DFT results

When RbCr$_3$Se$_3$ [P6$_3$/m] is calculated with r2SCAN, the Rb-site V$_{zz}$ is 2.29 ×10²¹ V/m², the Rb quadrupolar asymmetry parameter η$_Q$ is 0.00, the magnitude of the Rb quadrupole coupling constant is 7.38 MHz, the highest-frequency Rb NQR line is 3.69 MHz, the Cr-site V$_{zz}$ is 2.78 ×10²¹ V/m² and the Cr quadrupolar asymmetry parameter η$_Q$ is 0.84.
When Cs$_2$Ac$_2$NpS$_6$ [C2/m] is calculated with r²SCAN+rVV10 shifted to the HSE06 gap, the index of refraction at 589 nm for light polarized perpendicular to the ab-plane is 2.01, the RI at 589 nm (along a) is 2.14 and the refractive index at 589 nm for light polarized along b is 2.15.
We ran r2SCAN on VSb2 [Fddd] and found that its net spin moment is 0.0 μB per atom.
We ran r2SCAN on K$_2$CuF$_4$ (potassium tetrafluorocuprate(II)) [I4/mmm] and found that its calculated band gap of the insulating spin channel is 4.05 eV.
When La$_2$Au$_4$GaSi$_3$ [P-4m2] is calculated with r2SCAN (remark: metallic, and in good metals electrons carry most of the heat), the B/G is 2.48, the longitudinal elastic wave velocity (v$_l$) is 4.12 km s⁻¹, the speed of sound (transverse waves) is 2.11 km s⁻¹, the mean sound speed is 2.36 km s⁻¹, the Debye temperature (Θ$_D$) is 260 K and the minimum phonon thermal conductivity is 0.63 W/(m K).
When Sb$_2$O(SO$_4$)(TeO$_3$) [P-1] is calculated with HSE06, the calculated band-gap energy is 4.7 eV.
We ran r2SCAN on Y$_8$P$_3$SeS$_4$ [R-3m] and found that its calculated band-gap energy is 0.0 eV.
We ran r2SCAN on Am$_2$Ge$_2$O$_7$ [Fd-3m] and found that its effective DOS N$_v$ (T = 300 K) is 1.6e+21 cm⁻³, its VB1–VB2 splitting in the spin channel of the VBM is 0.00 eV and its depth of the opposite-spin valence-band top below the VBM is 2.85 eV.
When ordered Hf$_{1.5}$Zr$_{0.5}$Ge [Fmm2] is calculated with r2SCAN, the lightness (L*) is 73, the CIELAB a* (+ red, − green) is 1, the CIELAB yellow-blue coordinate b* is 1 and the C* (CIELAB color) is 1.
We ran r2SCAN on La2Pt4Ga3Si [P-4m2] and found that its per-atom electron population of the occupied Ga(4s) states is 1.2, its E$_F$-referenced center of mass of the occupied Ga 4s partial DOS is -6.89 eV, its per-atom electron population of the occupied Ga(4p) states is 2.1, its E$_F$-referenced center of mass of the occupied Ga 4p partial DOS is -3.35 eV, its per-atom electron population of the occupied Si(3p) states is 2.7 and its E$_F$-referenced center of mass of the occupied Si 3p partial DOS is -3.56 eV.
We ran r2SCAN on Mg$_5$Pd$_3$ [I4/mcm] and found that its reflectivity at 450 nm is 54 %, its reflectivity at 550 nm is 69 %, its reflectivity at 633 nm is 75 % and its reflectivity at 650 nm is 78 %.
When C$_2$H$_{14}$CuF$_8$N$_2$O$_4$V$_2$ [P-1] is calculated with r²SCAN+U+rVV10, the average QTAIM atomic volume of N is 11.8 Å³, the average QTAIM atomic volume of H is 3.1 Å³, the average QTAIM atomic volume of Cu is 9.0 Å³, the average QTAIM atomic volume of V is 7.2 Å³, the average QTAIM atomic volume of C is 8.0 Å³ and the average QTAIM atomic volume of O is 16.9 Å³.